Simulation summary

With ωB97M-V/SMD//B3LYP-D4, we obtain for Si-O bond breaking by HF(aq) plus H3O⁺(aq) in SiO2 modeled as a Si(OH)3-OSi(OSiH3)3 cluster (microsolvated by 3 additional H2O, c(preassociated etchant) = 1 mol/L, associative path) (remark: this method missed its lab check) a ΔG‡(25 °C, largest rise from reactants or any earlier minimum) of 62.3 kJ mol⁻¹ and a log₁₀(k_TST/s⁻¹) per bond (25 °C, [preassociated etchant] = 1 M) of 1.9.
With DLPNO-CCSD(T)/CBS//B3LYP-D4 plus ωB97M-V/SMD solvation, we obtain for aqueous OH⁻ etching of the Ge-O bond of Ge(OH)3-OH (3 extra explicit H2O, [etchant] = 1 M, associative pathway) (remark: this method missed its lab check) a ΔG‡(25 °C, largest rise from reactants or any earlier minimum) of 42.4 kJ mol⁻¹ and a log10 of the per-bond transition state theory rate in s⁻¹ at 25 °C in 1 M etchant of 5.4.
Calculations on the aqueous cleavage of the Si-B bond of SiF3-BH3⁻ (a cluster model of boron-doped silicon) by HF (3 extra explicit H2O, [etchant] = 1 M, associative pathway) with PBE0-D3(BJ)/SMD//B3LYP-D4 (remark: this method missed its lab check) yield a ΔG‡(25 °C, largest rise from reactants or any earlier minimum) of 120.1 kJ mol⁻¹ and a log10 of the per-bond transition state theory rate in s⁻¹ at 25 °C in 1 M etchant of -8.2.
With DLPNO-CCSD(T)/CBS//B3LYP-D4 plus ωB97M-V/SMD solvation, we obtain for the aqueous cleavage of the Si-Si bond of SiF3-SiH2PH2 (a cluster model of phosphorus-doped silicon) by HF (plus 3 explicit H2O, etchant conc. 1 M, proceeding associatively on a path other than the lowest found) (remark: this method missed its lab check) a ΔG‡(25 °C, largest rise from reactants or any earlier minimum) of 124.1 kJ mol⁻¹.
Calculations on the aqueous-phase attack of the OH⁻ ion that cleaves the Si–N bond of SiF3-N(SiH3)2 (a cluster representing silicon nitride) (without additional explicit water molecules, etchant 1 mol L⁻¹, associative route) with ωB97M-V/C-PCM//B3LYP-D4 (remark: this method missed its lab check; with so few waters the barrier may be far off; ωB97M-V's Si-N barriers are far below those from measured etch rates) yield a ΔG‡(25 °C, largest rise from reactants or any earlier minimum) of 96.1 kJ mol⁻¹ and a log10 of the per-bond transition state theory rate in s⁻¹ at 25 °C in 1 M etchant of -4.0.
With PBE0-D3(BJ)/SMD//B3LYP-D4, we obtain for the aqueous cleavage of the Si-N bond of SiF3-NHSiH3 (a cluster model of silicon nitride) by F⁻ (2 further explicit waters, etchant at 1 mol/L, associative path) (remark: this method missed its lab check; ωB97M-V's Si-N barriers are far below those from measured etch rates) a ΔG‡(25 °C, largest rise from reactants or any earlier minimum) of 44.9 kJ mol⁻¹ and a log10 of the per-bond transition state theory rate in s⁻¹ at 25 °C in 1 M etchant of 4.9.
Calculations on the aqueous cleavage of the Si-C bond of Si(OSiH3)(OH)2-CH3 (a cluster model of a low-k organosilicate) by two HF (3 further explicit waters, etchant at 1 mol/L, its parts already together, a second alternative to the lowest path found, dissociative path) with ωB97M-V/C-PCM//B3LYP-D4 (remark: this method missed its lab check; rough, as a constrained structure stands in for a saddle) yield a ΔG‡(25 °C, largest rise from reactants or any earlier minimum) of 179.5 kJ mol⁻¹.
With ωB97M-V/C-PCM//B3LYP-D4, we obtain for the aqueous cleavage of the Si-O bond of Si(OSi(OH)3)(OH)2-OSi(OH)3 (a cluster model of SiO2) by water (helped by H3PO4) (3 extra explicit H2O, [etchant] = 1 M, associative pathway) (remark: this method missed its lab check) a ΔG‡(25 °C, largest rise from reactants or any earlier minimum) of 78.3 kJ mol⁻¹ and a log10 of the per-bond transition state theory rate in s⁻¹ at 25 °C in 1 M etchant of -0.9.
With r²SCAN-D4/SMD//B3LYP-D4, we obtain for the aqueous cleavage of the Sn-O bond of Sn(CH3)2(OH)-OSn(OH)2CH3 (a cluster model of a tin-oxo resist) by HF with H3O⁺ (3 more waters included explicitly, 1 mol dm⁻³ etchant with its components already associated, metal first takes up the new ligand) (remark: this method missed its lab check; a lower path may exist; the metal has fewer neighbors than in many solids, so may react far more easily than its film; the metal may hold too few waters; ωB97M-V's barriers on metals are below measured ones; forms with a further bridge, which can be much lower, were left out) a ΔG‡(25 °C, largest rise from reactants or any earlier minimum) of 36.7 kJ mol⁻¹ and a log₁₀(k_TST/s⁻¹) per bond (25 °C, [preassociated etchant] = 1 M) of 6.4.
With LC-ωPBE-D3(BJ)/SMD//B3LYP-D4, we obtain for Si nitride Si-N scission by HF (Si(NH2)3-NH2 cluster, aqueous phase) (1 explicit waters beyond the reactants, c(etchant) = 1 mol/L, associative) (remark: this method missed its lab check; ωB97M-V's Si-N barriers are far below those from measured etch rates) a ΔG‡(25 °C, largest rise from reactants or any earlier minimum) of 21.5 kJ mol⁻¹ and a log10 of the per-bond transition state theory rate in s⁻¹ at 25 °C in 1 M etchant of 9.0.
With ωB97M-V/SMD//B3LYP-D4, we obtain for the aqueous cleavage of the Si-O bond of Si(OSiH3)2(SiH3)-OSiH3 (a cluster model of silicon's native oxide) by H3PO4 (3 extra explicit H2O, [etchant] = 1 M, associative pathway) (remark: this method missed its lab check) a ΔG‡(25 °C, largest rise from reactants or any earlier minimum) of 76.5 kJ mol⁻¹, a log10 of the per-bond transition state theory rate in s⁻¹ at 25 °C in 1 M etchant of -0.6 and a log_10 of the second-order transition-state theory rate constant per bond in M⁻¹ s⁻¹ (25 °C, dilute limit) of -0.6.
Calculations on hydrolytic cleavage of the germanium–silicon bond of the SiGe model compound Ge(SiH3)(OH)2-SiH3 by H2O in an aqueous medium (associative route in pure H₂O, 4 explicit waters in addition to the reactants) with r²SCAN-D4/SMD//B3LYP-D4 (remark: this method missed its lab check; ωB97M-V's barriers for Ge and SiGe are far above those from measured etch rates) yield a ΔG‡(25 °C, largest rise from reactants or any earlier minimum) of 140.2 kJ mol⁻¹ and a log10(k_Eyring/s⁻¹) per bond at 25 °C in pure water of -11.8.
Calculations on the aqueous cleavage of the Si-Br bond of Si(SiH3)3-Br (a cluster model of silicon after a halogen's etch) by HF (1 further explicit water, etchant at 1 mol/L, associative path) with LC-ωPBE-D3(BJ)/SMD//B3LYP-D4 (remark: this method missed its lab check) yield a ΔG‡(25 °C, largest rise from reactants or any earlier minimum) of 41.6 kJ mol⁻¹ and a log10 of the per-bond transition state theory rate in s⁻¹ at 25 °C in 1 M etchant of 5.5.
With ωB97M-V/C-PCM//B3LYP-D4, we obtain for acid hydrolysis of the Al–N bond in the AlN cluster model Al(OH)2(H2O)-NH2 by aqueous H3O⁺ (reactants plus 3 explicit H2O, etchant conc. 1 M, hydrolysis route) (remark: this method missed its lab check; the metal has fewer neighbors than in many solids, so may react far more easily than its film; the metal may hold too few waters; ωB97M-V's barriers on metals are below measured ones) a ΔG‡(25 °C, largest rise from reactants or any earlier minimum) of 37.8 kJ mol⁻¹ and a log10 of the per-bond transition state theory rate in s⁻¹ at 25 °C in 1 M etchant of 6.2.
With ωB97M-V/SMD//B3LYP-D4, we obtain for the wet-etch reaction in which liquid water breaks the Si-Si bond of silicon modeled as a SiH2(SiH3)-SiH3 cluster (no-adduct direct mechanism, +1 explicit H2O, neat water) (remark: this method missed its lab check) a ΔG‡(25 °C, largest rise from reactants or any earlier minimum) of 158.5 kJ mol⁻¹ and a log10(k_Eyring/s⁻¹) per bond at 25 °C in pure water of -15.0.
Calculations on the aqueous cleavage of the Si-O bond of Si(CH3)(OH)2-OSiH3 (a cluster model of a low-k organosilicate) by acetic acid (3 extra explicit H2O, [etchant] = 1 M, associative pathway) with r²SCAN-D4/SMD//B3LYP-D4 (remark: this method missed its lab check) yield a ΔG‡(25 °C, largest rise from reactants or any earlier minimum) of 82.3 kJ mol⁻¹ and a log10 of the per-bond transition state theory rate in s⁻¹ at 25 °C in 1 M etchant of -1.6.
Calculations on the aqueous oxidation of the Si-Si bond of SiH(SiH3)F-SiH3 (a cluster model of silicon) by H2O2 with NH3 (3 further explicit waters, etchant at 1 mol/L, its parts already together, multistep oxidation) with r²SCAN-D4/SMD//B3LYP-D4 (remark: this method missed its lab check) yield a ΔG‡(25 °C, largest rise from reactants or any earlier minimum) of 34.4 kJ mol⁻¹ and a log₁₀(k_TST/s⁻¹) per bond (25 °C, [preassociated etchant] = 1 M) of 6.8.
Calculations on the aqueous cleavage of the Si-C bond of SiH-CH2 at a corner of the cage Si4(CH2)6, whose other corners bear H (a cluster model of SiC) by water (extra explicit H2O: 3, medium: pure water, mechanism: direct with no adduct, not the lowest path found) with PBE0-D3(BJ)/SMD//B3LYP-D4 (remark: this method missed its lab check) yield a ΔG‡(25 °C, largest rise from reactants or any earlier minimum) of 225.9 kJ mol⁻¹.
Calculations on the water-only wet etch step on an oxidized Hf nitride surface (cluster Hf(OH)3-NH2, Hf-N bond hydrolyzed) (microsolvated by 3 additional waters, hydrolysis in pure water) with ωB97M-V/SMD//B3LYP-D4 (remark: this method missed its lab check; the metal has fewer neighbors than in many solids, so may react far more easily than its film; the metal may hold too few waters; ωB97M-V's barriers on metals are below measured ones) yield a ΔG‡(25 °C, largest rise from reactants or any earlier minimum) of 46.5 kJ mol⁻¹ and a log10(k_Eyring/s⁻¹) per bond at 25 °C in pure water of 4.6.
Calculations on the Si(GeH3)(SiH3)2-H + H2O2 reaction (aqueous Si-H oxidation, cluster model of SiGe) (explicit solvation by 3 further H2O, 1 mol/L etchant, a pathway other than the lowest identified, oxidation proceeding in one step) with ωB97M-V/SMD//B3LYP-D4 (remark: this method missed its lab check; probably too high, as this functional overestimates saddles with a long O-O bond) yield a ΔG‡(25 °C, largest rise from reactants or any earlier minimum) of 181.1 kJ mol⁻¹.
With ωB97M-V/C-PCM//B3LYP-D4, we obtain for Si-N cleavage at SiF2-NH in the silicon nitride ring model SiF2NH(SiH2NH) by HF + H3O⁺ (aq) (microsolvated by 3 additional H2O, c(preassociated etchant) = 1 mol/L, associative path) (remark: this method missed its lab check; rough, as its top isn't a saddle; ωB97M-V's Si-N barriers are far below those from measured etch rates) a ΔG‡(25 °C, largest rise from reactants or any earlier minimum) of 23.9 kJ mol⁻¹ and a log₁₀(k_TST/s⁻¹) per bond (25 °C, [preassociated etchant] = 1 M) of 8.6.
With r²SCAN-D4/SMD//B3LYP-D4, we obtain for Si–H bond breaking in the silicon cluster model Si(SiH3)F2–H by the OH⁻ anion and N(CH3)4⁺ cation in aqueous solution (microsolvated by 3 additional H2O, c(preassociated etchant) = 1 mol/L, associative path) (remark: this method missed its lab check; another path, with a much lower barrier, may be taken instead) a ΔG‡(25 °C, largest rise from reactants or any earlier minimum) of 49.1 kJ mol⁻¹ and a log₁₀(k_TST/s⁻¹) per bond (25 °C, [preassociated etchant] = 1 M) of 4.2.
With ωB97M-V/C-PCM//B3LYP-D4, we obtain for the aqueous oxidation of the Si-B bond of SiH2(OH)-BH3⁻ (a cluster model of boron-doped silicon) by H2O2 with NH3 (3 further explicit waters, etchant at 1 mol/L, its parts already together, one-step oxidation) (remark: this method missed its lab check) a ΔG‡(25 °C, largest rise from reactants or any earlier minimum) of 115.5 kJ mol⁻¹ and a log₁₀(k_TST/s⁻¹) per bond (25 °C, [preassociated etchant] = 1 M) of -7.4.
With LC-ωPBE-D3(BJ)/SMD//B3LYP-D4, we obtain for the aqueous cleavage of the Si-Si bond of SiH(OSiH3)2-SiH3 (a cluster model of silicon's native oxide) by acid hydrolysis with H3O⁺ (3 additional explicit water molecules, 1 M etchant, direct pathway without an adduct, not the lowest path found) (remark: this method missed its lab check; probably too high, as the hydronium must stay beside the bond) a ΔG‡(25 °C, largest rise from reactants or any earlier minimum) of 173.6 kJ mol⁻¹.
Calculations on the reaction of H3PO4 with the titanium silicate model compound TiF3-OSi(OH)3 to break the Ti–O bond under aqueous conditions (3 additional explicit water molecules, 1 M etchant, pathway in which the metal first binds the incoming group) with ωB97M-V/C-PCM//B3LYP-D4 (remark: this method missed its lab check; the metal has fewer neighbors than in many solids, so may react far more easily than its film; the metal may hold too few waters; ωB97M-V's barriers on metals are below measured ones; forms with a further bridge, which can be much lower, were left out) yield a ΔG‡(25 °C, largest rise from reactants or any earlier minimum) of 58.1 kJ mol⁻¹ and a log10 of the per-bond transition state theory rate in s⁻¹ at 25 °C in 1 M etchant of 2.6.
With LC-ωPBE-D3(BJ)/SMD//B3LYP-D4, we obtain for the aqueous cleavage of the V-O bond of VO(OH)2-OVO(OH)2 (a cluster model of V2O5) by HF2⁻ (3 further explicit waters, etchant at 1 mol/L, a path on which the metal first binds the new group) (remark: this method missed its lab check; the metal has fewer neighbors than in many solids, so may react far more easily than its film; the metal may hold too few waters; ωB97M-V's barriers on metals are below measured ones; forms with a further bridge, which can be much lower, were left out) a ΔG‡(25 °C, largest rise from reactants or any earlier minimum) of 35.9 kJ mol⁻¹ and a log10 of the per-bond transition state theory rate in s⁻¹ at 25 °C in 1 M etchant of 6.5.
With PBE0-D3(BJ)/SMD//B3LYP-D4, we obtain for Ge–O bond cleavage in Ge(OH)-OGeOH (a cluster model of GeO) by HF in aqueous solution (3 extra explicit H2O, [etchant] = 1 M, associative pathway) (remark: this method missed its lab check; rough, as its top isn't a saddle) a ΔG‡(25 °C, largest rise from reactants or any earlier minimum) of 27.5 kJ mol⁻¹ and a log10 of the per-bond transition state theory rate in s⁻¹ at 25 °C in 1 M etchant of 8.0.
With ωB97M-V/SMD//B3LYP-D4, we obtain for the Si-Si bond rupture of Si(OH)F-Si under attack by HF2⁻ (with NH4⁺) in aqueous solution, on an edge of a ten-atom cage of silicon with H caps, as on a (100) face (cluster model) (microsolvated by 3 additional H2O, c(preassociated etchant) = 1 mol/L, associative path) (remark: this method missed its lab check) a ΔG‡(25 °C, largest rise from reactants or any earlier minimum) of 42.0 kJ mol⁻¹ and a log₁₀(k_TST/s⁻¹) per bond (25 °C, [preassociated etchant] = 1 M) of 5.4.
Calculations on the aqueous cleavage of the Zr-O bond of ZrF3-OSi(OH)3 (a cluster model of a silicate of Zr) by HF2⁻ (3 further explicit waters, etchant at 1 mol/L, a path on which the metal first binds the new group) with PBE0-D3(BJ)/SMD//B3LYP-D4 (remark: this method missed its lab check; the metal has fewer neighbors than in many solids, so may react far more easily than its film; the metal may hold too few waters; ωB97M-V's barriers on metals are below measured ones; forms with a further bridge, which can be much lower, were left out) yield a ΔG‡(25 °C, largest rise from reactants or any earlier minimum) of 45.3 kJ mol⁻¹ and a log10 of the per-bond transition state theory rate in s⁻¹ at 25 °C in 1 M etchant of 4.8.
With ωB97M-V/C-PCM//B3LYP-D4, we obtain for acid hydrolysis of the Si–O bond in the SiO2 cluster model Si(OSiH3)(OH)2-OSiH3 by aqueous H3O⁺ (6 extra explicit H2O, [etchant] = 1 M, associative pathway) (remark: this method missed its lab check; probably too high, as the hydronium must stay beside the bond) a ΔG‡(25 °C, largest rise from reactants or any earlier minimum) of 88.7 kJ mol⁻¹ and a log10 of the per-bond transition state theory rate in s⁻¹ at 25 °C in 1 M etchant of -2.8.
With ωB97M-V/C-PCM//B3LYP-D4, we obtain for In-O bond breaking by HF(aq) plus H3O⁺(aq) in In2O3 modeled as an InF2(H2O)-OIn(OH)2(H2O) cluster (3 extra explicit H2O, [etchant] = 1 M (pre-associated), not the lowest path found, metal first coordinates the incoming group) (remark: this method missed its lab check; the metal has fewer neighbors than in many solids, so may react far more easily than its film; the metal may hold too few waters; ωB97M-V's barriers on metals are below measured ones; forms with a further bridge, which can be much lower, were left out) a ΔG‡(25 °C, largest rise from reactants or any earlier minimum) of 59.2 kJ mol⁻¹.
Calculations on the Ge(SiH3)2(OH)-H + H2O2 reaction (aqueous Ge-H oxidation, cluster model of SiGe) (explicit solvation by 3 further H2O, 1 mol/L etchant, a pathway other than the lowest identified, oxidation proceeding in one step) with ωB97M-V/SMD//B3LYP-D4 (remark: this method missed its lab check; probably too high, as this functional overestimates saddles with a long O-O bond; ωB97M-V's barriers for Ge and SiGe are far above those from measured etch rates) yield a ΔG‡(25 °C, largest rise from reactants or any earlier minimum) of 154.0 kJ mol⁻¹.